Calculated properties

At the HSE06 level, BaAg2InSn (space group I-4m2) shows a formation energy of -0.32 eV per atom.